rev-vdW-DF2//PBE0-D3(BJ) gives the gas-phase reaction SiH3N(C(CH3)(NCH3))(CH3) → SiH3NC(CH3)(NCH3) + CH3 (remark: not checked against measurements; a species has a lower, rearranged form) a reaction enthalpy Δ_rH at T = 298 K of 334.5 kJ/mol.
r2SCAN+rVV10 predicts that the reaction O-H* + SiMe2(NMe2)2 → O-SiMe2(NMe2)* + HNMe2 (SiMe2(NMe2)2 = bis(dimethylamino)dimethylsilane) on hydroxylated monoclinic ZrO2 (-111) surface with a bridging OH density of 4.5 nm⁻² (1.33 nm² surface unit cell) (remark: not checked against measurements) has a ΔE, separated reactants → adsorbed products of -2.01 eV, a ΔE_rxn (separated reactants → separated products) of -1.55 eV and a desorption energy of the gaseous by-product of 0.46 eV.
DFT-r2SCAN gives an O vacancy in amorphous InGaZnO4 (cooled at 270 K/ps) (168-atom sample no. 7) (remark: a learned potential made the glass; not checked against measurements; the RPA puts such levels lower in energy; corrected for the glass's own relaxation) a (+2/0) charge transition level below the conduction band minimum, between the most stable site of each charge state of -0.46 eV.
DFT-r2SCAN gives an In atom (bonded to 6 O; 2.29 Å from the defect) at an O vacancy (charge +2; the missing O was bonded to 4 In; nearest metals In at 2.1 Å, In at 2.2 Å, In at 2.3 Å, In at 2.7 Å and In at 3.5 Å) in am-In2O3 (remark: such values missed their lab check, which had only other elements; a learned potential made the glass; the structure isn't a minimum in HSE06; includes a lasting rearrangement of the glass) a ¹¹⁵In quadrupole coupling C_Q (eQV_zz/h) of -194 MHz and a η (EFG) of 0.39.
ωB97M-V//ωB97X-D3(BJ) gives the insertion reaction SiHCl3 + SiF2 → SiHCl2SiClF2 in the gas phase a transmission coefficient κ (Eckart tunneling, highest TS, 100 °C) of 1, a transmission coefficient κ (Eckart tunneling, highest TS, 200 °C) of 1, a transmission coefficient κ (Eckart tunneling, highest TS, 300 °C) of 1 and a transmission coefficient κ (Eckart tunneling, highest TS, 400 °C) of 1.
DFT (LDA) predicts that antipolar orthorhombic (Pbca) ZrO2 with Si on 12.5% of the cation sites, with the dopants filling adjacent cation planes in turn, normal to the polar phase's c axis (Zr28Si4O64 periodic cell, no epitaxial constraint, relaxed lattice) (remark: not checked against measurements; the monoclinic phase is strongly distorted) has a total energy relative to monoclinic of 61.7 meV per formula unit.
DFT-HSE06 predicts that polar orthorhombic (Pca21) ZrO2 with La on 6.25% of the cation sites, Ti on 3.12% of the cation sites and compensating vacancies on 1.56% of the O sites (stress-free, one quasi-random Zr29La2TiO63 cell, single domain, axis 1 the long one and 3 along the polarization as counted from fluorite) (remark: not checked against measurements) has a piezoelectric stress coefficient e33 of -1.52 C/m2, a piezoelectric stress coefficient e31 of -2.26 C/m2, a piezoelectric stress coefficient e32 of -1.91 C/m2, a piezoelectric stress coefficient e15 of -0.41 C/m2 and a piezoelectric stress coefficient e24 of 0.60 C/m2.
PBEsol on r2SCAN geometries predicts that sodium diffusion by exchange with a vacancy in scandium trialuminide (Pm-3m, cubic) (at an Al lattice site with a paired Al vacancy, rich limits bounded by the pure elements or by spontaneously forming vacancies, no competing compounds included) (remark: the same calculation in r2SCAN missed its lab check; diffusion in real samples may be far faster) has a diffusion activation energy at the equilibrium vacancy concentration under Al-rich conditions of 2.56 eV and a diffusion activation energy at the equilibrium vacancy concentration under Sc-rich conditions of 1.93 eV.
PBE0-D3(BJ)//ωB97X-D3(BJ) gives the gas-phase DEA pathway of Ca(OH)2 with Ca(OH)⁻ as the ionic fragment and OH as the neutral fragment (remark: not checked against measurements) a 0 K thermochemical threshold energy of 3.66 eV.
r2SCAN with HSE06 band edges gives interstitial Pt in B-Ta2O5 (C2/c) (in the growth that favours it most, with chemical potentials relative to the elements of 0 eV for Pt) (remark: not converged with the cell's size; a lower state may be missing; an unsure finite-size correction; not checked against measurements) a formation energy at the VBM for charge state +6 of -8.21 eV.
ωB97M-V//ωB97X-D3(BJ) predicts that the gas-phase dissociation Ni(CO)2(NCMe)⁺ → Ni(CO)2 + MeCN⁺ (NCMe: acetonitrile) (remark: not checked against measurements; the double hybrid and the other functionals disagree) has a D(0 K) of 6.59 eV.
r2SCAN on HSE06 geometries predicts that a single vacancy in diamond-cubic germanium (at the measured lattice, charge -3, spin 1/2, about C1 symmetry, nucleus: Ge with 4 Ge at 2.45 to 2.49 Å, 4.31 Å from the atom with the most spin) (remark: probably depends on the cell's size; sensitive to the k-mesh; the isotropic part lacks core polarization) has a ⁷³Ge isotropic HF parameter a of -9.79 MHz and a ⁷³Ge anisotropic hf coupling A_aniso (A∥ = A_iso + 2A_aniso) of -2.18 MHz.
B2GP-PLYP-D3(BJ)//ωB97X-D3(BJ) gives the gas-phase dissociative electron attachment e⁻ + MgCl(OiPr) → Mg(OiPr)⁻ + Cl (remark: not checked against measurements) a 0 K thermochemical threshold energy of 3.57 eV.
DFT-r2SCAN predicts that interstitial C in Ni3Al (Pm-3m) (under 1 bar each of CH4 and H2, if no compound forms) (remark: not checked against measurements; run without spin, though r2SCAN would give the crystal moments; beyond the dilute limit, so only a formal value) has a common logarithm of the equilibrium C-to-host atom ratio in solid solution at 400 °C of 0.1 and a common logarithm of the equilibrium C-to-host atom ratio in solid solution at 800 °C of 1.9.
DFT-PBEsol gives B-substituted wurtzite Ga0.75Sc0.25N (16.7% cation-site substitution) (zero stress, one Ga28Sc12B8N48 special quasirandom structure (SQS), single-domain) (remark: the same calculation in r2SCAN+rVV10 missed its lab check) a d33 of 9.7 pm/V, a d31 of -4.2 pm/V, a d15 of -3.0 pm/V and a clamped-film piezoelectric coefficient d33,f along c of 5.80 pm/V.
HSE06 on r2SCAN+rVV10 geometries gives a 4-layer stack of H-MoTe2 in AbA BcB AbA BaB stacking (sites lettered from the bottom, anions in capitals) (remark: not checked against measurements) an average electrostatic potential at the atoms of layer 2 relative to those of layer 1 (layers numbered from the bottom) of -40.9 mV, an average electrostatic potential at the atoms of layer 3 relative to those of layer 2 (layers numbered from the bottom) of 49.5 mV and an average electrostatic potential at the atoms of layer 4 relative to those of layer 3 (layers numbered from the bottom) of -7.3 mV.
DFT-PBEsol gives wurtzite AlN:Ca (18.8% of cation sites) with compensating N vacancies (6.25% of N sites) (fully relaxed Al39Ca9N45 supercell, one special quasi-random structure) a c-axis longitudinal speed of sound under open-circuit conditions of 8.24 km/s.
optB88-vdW//rev-vdW-DF2 gives a cod adlayer on Ir(211) (1.82 nm² cell, cod: 1,5-cyclooctadiene) (remark: not checked against measurements) a mean adsorption energy (per adsorbate, negative for favorable adsorption) at a surface density of 0.5 nm⁻² of -3.19 eV, a mean adsorption energy (per adsorbate, negative for favorable adsorption) at a surface density of 1.1 nm⁻² of -3.17 eV, a mean adsorption energy (per adsorbate, negative for favorable adsorption) at a surface density of 1.6 nm⁻² of -2.92 eV, a mean adsorption energy (per adsorbate, negative for favorable adsorption) at a surface density of 2.2 nm⁻² of -2.77 eV, a mean adsorption energy (per adsorbate, negative for favorable adsorption) at a surface density of 2.7 nm⁻² of -2.35 eV and a mean adsorption energy (per adsorbate, negative for favorable adsorption) at a surface density of 3.3 nm⁻² of -2.11 eV.
r2SCAN-D4//ωB97X-D3(BJ) predicts that the dissociative attachment process e + FeBr2 → Br + FeBr⁻ in the gas phase (remark: not checked against measurements) has a 0 K thermochemical threshold energy of 2.42 eV.
r2SCAN-D4//ωB97X-D3(BJ) gives the gas-phase dissociative electron attachment e⁻ + SiH3(CH2Ph) → SiH2(CH2Ph) + H⁻ (remark: not checked against measurements) a 0 K thermochemical threshold energy of 3.03 eV.
optB88-vdW//rev-vdW-DF2 gives AlF adsorbed on Al-terminated γ-TiAl(110) (remark: the same calculation in rev-vdW-DF2 missed its lab check) a binding energy to the surface (negative if bound) of -2.02 eV and a formation energy referenced to solid Al and gas-phase HF and H2 of -2.18 eV.
BEEF-vdW on rescaled rev-vdW-DF2 geometries gives one silver atom incorporated on the tungsten sublattice of tetragonal WSi2 at 1.2 Å below the silicon-terminated (112) face (relaxed Ag position: off-site) (remark: the same calculation in rev-vdW-DF2 missed its lab check on pure metals) an Ag-for-W substitution energy vs. solid silver and tungsten of 2.39 eV and a ΔE_seg (this site minus the equivalent site at 5.1 Å depth) of -1.05 eV.
HSE06 on r2SCAN geometries predicts that an O atom (bonded to 1 In and 2 Ga; 2.70 Å from the defect) at interstitial H (charge -1; as a hydroxyl; nearest metals Ga at 2.4 Å, In at 2.5 Å, In at 2.8 Å, Ga at 2.9 Å and Ga at 3.0 Å) in amorphous In-Ga oxide (In:Ga = 1:2) (remark: such values missed their lab check; a learned potential made the glass; it may ionize in a larger cell; metals trap two of the electrons, and in HSE06 such forms are almost never as stable as charge +1) has a NQCC C_Q for ¹⁷O of 5.51 MHz.
optB88-vdW//rev-vdW-DF2 gives Mo(CH2CHCHCH2)3(g) + 12 HCOOH(g) → Mo(s) + 24 CO(g) + 21 H2(g) (remark: this method missed its lab check, putting depositions too far uphill) an electronic energy of reaction of 26.51 eV, a Gibbs free energy of reaction at 200 °C and 1 bar partial pressure of each gas of -0.04 eV, a Gibbs free energy of reaction at 300 °C and 1 bar partial pressure of each gas of -4.47 eV and a Gibbs free energy of reaction at 400 °C and 1 bar partial pressure of each gas of -8.92 eV.